Computed values

PET-OMAD-S (machine-learned potential) gives Al2In2ScSb5 (space group #160) (remark: without LO-TO splitting) a highest zone-center phonon of 310 cm⁻¹.

GAM predicts that BiYLa3Sb3 (space group #38) has a density of states within about 0.2 eV of the Fermi level of 0.165 states/eV per atom.